{"compound": "diamond cubic silicon", "system": "Zn-N pair (Zn_Si–N_Si), charge 0, spin 1/2, about Cs symmetry, nucleus: Si with 4 Si at 2.36 to 2.38 Å, 3.86 Å from the atom with the most spin, mean of 2 alike", "method": "PBEsol on HSE06 geometries", "remark": "the isotropic part lacks core polarization", "isotropic ²⁹Si hyperfine coupling a [MHz]": -8.99, "axial ²⁹Si hyperfine coupling b (A∥ = a + 2b) [MHz]": -3.53}